DFT results

According to PBEsol, ordered Hf₀.₅Zr₀.₅SSe (space group C2) has a formation enthalpy of -1.07 eV/atom. According to LDA, PbGaSnH (space group P3m1) has a formation enthalpy of 0.12 eV/atom. According to MACE-MPA-0 (machine-learned potential), AuBiO₂ (space group P4mm) (remark: doubtful: it includes the strain energy of another functional's geometry) has a formation enthalpy of -0.44 eV/atom. At the PW91 level, Au₄HfS₄ (space group I4̄2m) (remark: doubtful: it includes the strain energy of another functional's geometry) shows a formation enthalpy of -0.31 eV/atom. According to RPBE, PbGe₁₁ (space group P3m1) has a formation enthalpy of 0.09 eV/atom. According to LDA, CoAg (space group P6̄m2) (remark: doubtful: it includes the strain energy of another functional's geometry) has a formation enthalpy of 0.50 eV/atom. According to RPBE, NaCl-type sodium bromide (remark: doubtful: the reference from which the result counts may be unsound) has a formation enthalpy of -1.72 eV/atom. In experiments on NaBr (Fm-3m), the formation enthalpy is -359.8 kJ/mol, or -1.865 eV/atom (B1, 298 K). At the PBE+SOC level, TaPbS₂ (space group P6₃/mmc) (remark: doubtful: it includes the strain energy of another functional's geometry) shows a formation enthalpy of -0.82 eV/atom. At the PBE+D3(BJ) level, AgH₂AlCO₅ (space group Imma) shows a formation enthalpy of -1.49 eV/atom. At the PBE+D3(BJ) level, ordered GaP₀.₂As₀.₄Sb₀.₄ (space group Cm) (remark: doubtful: it includes the strain energy of another functional's geometry) shows a formation enthalpy of -0.21 eV/atom. According to LDA, ordered Na₀.₅Li₀.₅AgSe (space group P4mm) has a formation enthalpy of -0.60 eV/atom. According to PBEsol, GaAlNSb (space group P-6m2) (remark: doubtful: it includes the strain energy of another functional's geometry) has a formation enthalpy of 0.77 eV/atom.